{"formula": "hexagonal MoReTe4", "sg": "P-6m2", "case": "external pressure of 2 GPa", "xc": "DFT-LDA", "density of states within about 0.2 eV of the Fermi level [states/eV per atom]": 0.668, "largest spin moment on one atom [μB]": 0.000}
{"formula": "monoclinic ordered Cd0.75Zn0.25Te", "sg": "Pm", "xc": "Stillinger-Weber (force field)", "shear modulus (Hill average) [GPa]": 20.35, "Young's modulus (Hill average) [GPa]": 53.11, "Poisson's ratio (Hill average)": 0.305, "longitudinal speed of sound in a polycrystal [km/s]": 3.525, "transverse speed of sound in a polycrystal [km/s]": 1.868, "elastic Debye temperature [K]": 194.8}
{"formula": "hexagonal SrEuRu4Al6", "sg": "P6/mmm", "xc": "MACE-MPA-0 (machine-learned potential)", "remark": "without LO-TO splitting", "top optical phonon [cm-1]": 325}
{"formula": "monoclinic Bi2Sb2SeTe5", "sg": "Cm", "xc": "DFT-LDA", "volume [Å³/atom]": 31.0}
{"formula": "E-phase TiNiSi", "case": "-1% (010) biaxial strain", "xc": "GGA-PBEsol", "longest distance from Si to its first shell of neighbours [Å]": 2.609, "strain normal to the (010) plane [%]": 0.923}
{"formula": "ScGe2SbTe5", "sg": "P3m1", "xc": "HSEsol", "calculated band gap [eV]": 0.65}
{"formula": "cubic LuTl3", "sg": "Pm-3m", "xc": "GGA-PBE", "energy of formation [eV/atom]": -0.11}
{"formula": "trigonal Ge2Y2O5", "sg": "P-3m1", "xc": "rVV10", "hole mass (harmonic mean over directions) [m_e]": 1.815}
{"formula": "orthorhombic MnFePdNi9", "sg": "Amm2", "xc": "WC", "density of states within about 0.4 eV of the Fermi level [states/eV per atom]": 1.116, "spin polarisation near the Fermi level [%]": -38.59, "largest spin moment on one atom [μB]": 3.074}
{"formula": "Si2CGe", "sg": "P3m1", "case": "+1% biaxial strain in the (0001) plane", "xc": "GGA-PBEsol", "volume [Å³/atom]": 15.1}
{"formula": "BaFeCoAs2", "sg": "I-4m2", "xc": "GGA-PBE", "lattice constant a [Å]": 3.921, "lattice constant c [Å]": 12.91, "density [g/cm³]": 6.726, "mean distance to the nearest neighbour [Å]": 2.541, "shortest distance from Fe to its first shell of neighbours [Å]": 2.325, "longest distance from Fe to its first shell of neighbours [Å]": 2.325}
{"formula": "tetragonal RuCuTi2", "sg": "P4/mmm", "xc": "GGA-PBEsol", "lowest optical phonon at the zone centre (negative if imaginary) [cm⁻¹]": 146.4}
{"formula": "CsVMo2O8", "sg": "P-3m1", "xc": "PBE0", "net moment [μB/atom]": 0.17}
{"formula": "orthorhombic RuCu3Al8", "sg": "C222", "case": "biaxially strained by +2% in the (010) plane, cell otherwise fixed", "xc": "GGA-PBE", "density of states within about 0.4 eV of the Fermi level [states/eV per atom]": 0.413}
{"formula": "tetragonal IrCo2PdSi8", "sg": "P4/mmm", "xc": "GGA-PBEsol", "density of states within about 0.4 eV of the Fermi level [states/eV per atom]": 0.283}
{"formula": "trigonal PtCuAl", "sg": "P3m1", "xc": "GGA-PBE", "volume [Å³/atom]": 14.4}
{"formula": "orthorhombic HfW2TiO8", "sg": "Pmmm", "case": "-2.4% (010) biaxial strain", "xc": "GGA-PBEsol", "density of states within about 0.4 eV of the Fermi level [states/eV per atom]": 0.550}
{"formula": "monoclinic ordered Hf0.5Ti0.5N", "sg": "Cm", "xc": "TPSS", "remark": "doubtful: it includes the strain energy of another functional's geometry", "energy relative to the C2/m order [meV/atom]": -2.100}
{"formula": "monoclinic VNbO4", "sg": "P2_1/c", "xc": "GGA-PBE", "remark": "doubtful: it includes the strain energy of another functional's geometry", "energy of formation [eV/atom]": -2.53}
{"formula": "tetragonal BaCaHf2O6", "sg": "P4/mmm", "xc": "GGA-PBEsol", "volume [Å³/atom]": 13.9}
{"formula": "hexagonal SnZnSSe", "sg": "P-6m2", "xc": "r2SCAN meta-GGA", "calculated smallest direct gap [eV]": 1.176}
{"formula": "rhombohedral In6MoO12", "sg": "R-3", "xc": "HSEsol", "calculated smallest direct gap [eV]": 3.672}
{"formula": "HfTi2O6", "sg": "C2", "xc": "GGA-PBEsol", "calculated band gap [eV]": 3.84}
{"formula": "zinc-blende SiGe", "sg": "F-43m", "xc": "PET-OMAD-S (machine-learned potential)", "shear modulus (Hill average) [GPa]": 46.46, "Young's modulus (Hill average) [GPa]": 115.9, "energy relative to the Imm2 structure [meV/atom]": 0.56}
{"formula": "rhombohedral PdNi", "sg": "R-3m", "case": "uniaxial strain ∥ [11-20]: -0.5%", "xc": "SevenNet-l3i5 (machine-learned potential)", "volume [Å³/atom]": 13.4}
{"formula": "W3MoS7Te", "case": "2D sheet, -2.4% in-plane biaxial strain", "xc": "Stillinger-Weber (force field)", "energy relative to the unstrained cell [meV/atom]": 15.51, "mean in-plane stress, positive in tension [N/m]": -3.752}
{"formula": "orthorhombic KLiAu2S2", "sg": "Amm2", "xc": "PET-MAD-S 1.6+D3(BJ) (machine-learned potential)", "energy of formation [eV/atom]": -0.77}
{"formula": "PbSi5Ge6", "sg": "P3m1", "case": "-2% uniaxial strain along [0001]", "xc": "GGA-PBE", "volume [Å³/atom]": 23.4}
{"formula": "tetragonal Tl3GeF7", "sg": "P4/mbm", "xc": "r2SCAN meta-GGA", "volume [Å³/atom]": 17.1}
{"formula": "orthorhombic Co3Ag", "sg": "Pmmm", "case": "biaxially strained by +3% in the (001) plane, cell otherwise fixed", "xc": "GGA-PBEsol", "net moment [μB/atom]": 1.27}
{"formula": "wurtzite AlN", "sg": "P63mc", "case": "-1.5% uniaxial strain along [11-20]", "xc": "revPBE+D3", "remark": "doubtful: it includes the strain energy of another functional's geometry", "energy relative to the unstrained cell [meV/atom]": -1.415}
{"formula": "trigonal Al3As2Sb", "sg": "P3m1", "case": "+1% (10-10) biaxial strain", "xc": "GGA-PBEsol", "volume [Å³/atom]": 25.2}